First-principles data

Calculations on N on In's site in In2(CN2)3 in R-3c with DD-RSH-CAM (remark: further charges may be stable) yield a transition level (+2/0) above Ev of 0.99 eV, a transition level (+2/0) below Ec of 3.70 eV, an acceptor level (0/-1) above Ev of 2.67 eV, an acceptor level (0/-1) below Ec of 2.02 eV, a double acceptor level (-1/-2) above Ev of 3.96 eV and a double acceptor level (-1/-2) below Ec of 0.73 eV.

Calculations on a vacancy–indium defect pair (V_{Te}–In_{Cd}) in zincblende CdTe in F-43m with DFT-r2SCAN yield a binding energy for (In_{Cd}-V_{Te})⁺³ formed from In_{Cd}⁺¹ + V_{Te}⁺² (isolated defects minus complex) of -0.89 eV and a binding energy for (In_{Cd}-V_{Te})⁺¹ formed from In_{Cd}⁺¹ + V_{Te}⁰ (isolated defects minus complex) of 0.53 eV.

Calculations on a vacancy on the thallium sublattice (V_{Tl}) in Tl₃SbS₃ in R3m (in the growth limit that most favours this defect) with r²SCAN+rVV10 with HSE06 band edges (remark: further charges may be stable) yield a formation energy with the Fermi level at midgap of 0.46 eV.

Calculations on sodium-site cadmium (Cd_{Na}) in Na₂PtH₆ in Fm-3m (assuming phase equilibrium with the bulk decomposition products) with r²SCAN with HSE06 band edges (remark: further charges may be stable) yield a formation energy with the Fermi level at midgap of 1.23 eV.

Calculations on Be migration by the vacancy mechanism in BN in F-43m (zinc-blende, on B's site, paired with a vacancy of B, charge -4) with DFT-HSE06 (remark: The guest and the vacancy have formal charges of one sign, so they may repel, and be kept together only by the definition) yield a three-dimensional migration energy of 3.55 eV and a max. ETS over solute jumps of 2.48 eV.

With DFT-r2SCAN, we obtain for a (20-1)-oriented Ba₂Pd(PO₄)₂ surface in C2/m (Ba termination above O, from the bulk band edges) an IP of 4.25 eV.

With r²SCAN with HSE06 band edges, we obtain for the vanadium self-interstitial in zircon LuVO₄ a ZPL of the conduction-band-to-defect transition (initial charge state +3) of 2.38 eV, a Franck-Condon shift dFC for capture of an electron by a center of charge +3 of 0.64 eV, a mean phonon energy ħω for electron capture at q = +3 of 71 meV, a lower bound on the Huang–Rhys factor S for electron capture in charge state +3 of 9.0, a classical barrier for electron capture by multiphonon emission at a center of charge +3 of 1.17 eV and a PL band maximum ħω_max for radiative capture of a CBM electron in charge state +3 of 1.74 eV.

With r²SCAN with HSE06 band edges, we obtain for beryllium-site chromium (Cr_{Be}) in chalcopyrite BeSiAs₂ a number of unpaired electrons in the +1 charge state of 3, a number of unpaired electrons in the 0 charge state of 4 and a number of unpaired electrons in the -1 charge state of 5.